According to transition-state theory on rev-vdW-DF2//r2SCAN+rVV10, the etch step *TaF2 + *F → TaF3(g) (the Ta is an adatom, and takes F from the terrace) on Ta(110) with a terrace F coverage of 0.8 nm⁻² (A = 1.23 nm² per surface cell) (remark: not checked against measurements; the products lie above the transition state) has a log10 of the rate constant of the barrier-crossing step at 25 °C, with k in s⁻¹ of -2.0, a log10 of the rate constant of the barrier-crossing step at 250 °C, with k in s⁻¹ of 4.5 and a log10 of the rate constant of the barrier-crossing step at 600 °C, with k in s⁻¹ of 7.9.

According to transition-state theory on rev-vdW-DF2//r2SCAN+rVV10, the reaction P(SiH3)3(g) → P(SiH3)2* + SiH3* (dissociative adsorption) at neighbouring atoms of two dimers in one row (bare Si and bare Si) on H/Si(001)-(2×1), H-covered everywhere but the reaction site (lateral cell area of 2.36 nm²) (remark: r2SCAN+rVV10 missed its lab check on barriers; a lower path may exist) has a log10 k (s⁻¹) for barrier crossing from the adsorbed state, 400 °C of 11.8, a log10 k (s⁻¹) for barrier crossing from the adsorbed state, 600 °C of 12.0, a log10 k (s⁻¹) for barrier crossing from the adsorbed state, 800 °C of 12.1 and a log10 k (s⁻¹) for barrier crossing from the adsorbed state, 1000 °C of 12.2.

At the transition-state theory on HSE06-D3(BJ)//r2SCAN+rVV10 level, the reaction O-H* + O-VCl3* → (O)2VCl2* + HCl (later ligand exchange; following O-H* + VCl4 → O-VCl3* + HCl; the grafted V is bonded to one O and one OH of the surface) on amorphous SiO₂ with a surface OH concentration of 4.1 per nm² (lateral cell area of 1.45 nm²) (remark: r2SCAN+rVV10 missed its lab check on barriers; one patch of a glass that a learned potential made) shows a log10 of k in 1/s for the activated step at a temperature of 100 °C of 2.7, a log10 of k in 1/s for the activated step at a temperature of 200 °C of 4.8, a log10 of k in 1/s for the activated step at a temperature of 300 °C of 6.2 and a log10 of k in 1/s for the activated step at a temperature of 400 °C of 7.1.

At the transition-state theory on HSE06-D3(BJ)//r2SCAN+rVV10 level, the reaction O-GaMe2* + H2O → O-GaMe(OH)* + CH4 (co-reactant's ligand exchange; following O-H* + GaMe3 → O-GaMe2* + CH4; the grafted Ga is bonded to one O and one OH of the surface) on hydroxylated α-Al₂O₃ (0001) with a bridging OH density of 15.3 nm⁻² (lateral cell size 1.37 nm²) (remark: r2SCAN+rVV10 missed its lab check on barriers) shows a log10 k for the surface reaction of the adsorbed reactant (k in s⁻¹, 300 °C) of 3.7 and a log10 k for the surface reaction of the adsorbed reactant (k in s⁻¹, 400 °C) of 5.2.

At the transition-state theory on rev-vdW-DF2//r2SCAN+rVV10 level, the etch step *WOF2 + *F → WOF3(g) (the W is an adatom, and takes F from the terrace) on W(110) with 0.9 F per nm² on its terrace (1.13 nm² cell) (remark: not checked against measurements; the products lie above the transition state; the saddle may be that of another motion) shows a log10 of the rate constant of the barrier-crossing step at 25 °C, with k in s⁻¹ of 2.7, a log10 of the rate constant of the barrier-crossing step at 250 °C, with k in s⁻¹ of 7.4 and a log10 of the rate constant of the barrier-crossing step at 600 °C, with k in s⁻¹ of 9.9.

According to transition-state theory on HSE06-D3(BJ)//r2SCAN+rVV10, the reaction SiH3* → SiH2* + H* (further dissociation; following SiH3(NiPr2) → SiH3* + NiPr2*; the grafted Si is bonded to one O of the surface) on bare wurtzite ZnO(10-10) (1.34 nm² cell) (remark: not checked against measurements) has a log10 of k in 1/s for the activated step at a temperature of 100 °C of 10.9, a log10 of k in 1/s for the activated step at a temperature of 200 °C of 11.1, a log10 of k in 1/s for the activated step at a temperature of 300 °C of 11.2 and a log10 of k in 1/s for the activated step at a temperature of 400 °C of 11.3.

At the transition-state theory on rev-vdW-DF2//r2SCAN+rVV10 level, the reaction O-SnMe3* + H2O → O-SnMe2(OH)* + CH4 (co-reactant's ligand exchange; following O-H* + SnMe4 → O-SnMe3* + CH4; the grafted Sn is bonded to one O of the surface) on hydroxylated rutile-phase SnO₂(110) bearing 4.7 terminal and 4.7 bridging OH groups per nm² (lateral cell area of 1.29 nm²) (remark: r2SCAN+rVV10 missed its lab check on barriers; other bonds change too; sensitive to the slab's thickness) shows a log10 k (s⁻¹) for barrier crossing from the adsorbed state, 300 °C of 0.0 and a log10 k (s⁻¹) for barrier crossing from the adsorbed state, 400 °C of 1.8.

According to transition-state theory on ωB97M-V//r2SCAN+rVV10, the reaction Si-H* + InMe3 → Si-InMe2* + CH4 (ligand exchange on a hydrogen-ended surface) on Si0.5Ge0.5(100)-(2×1), with one H on each dimer atom (1.22 nm² cell) (remark: not checked against measurements; one random arrangement of the alloy) has a log10 k (s⁻¹) for barrier crossing from the adsorbed state, 300 °C of 0.6 and a log10 k (s⁻¹) for barrier crossing from the adsorbed state, 400 °C of 2.4.